compound; space group; theory; average distance from Ca to its 9 nearest neighbors [angstrom]
ordered Sr2.5Ca0.5Sn5; Amm2, No. 38; r2SCAN; 3.491
SrCa5Sn10; Amm2; r2SCAN; 3.421